- zincblende beryllium sulphide in F-43m: GGA-PBEsol max. Γ phonon freq. (computed cell) 574.9 cm⁻¹
- Li2CN2 in I4/mmm, +3% biaxial strain in the (001) plane, other dimensions held: HSE calculated bandgap energy 4.84 eV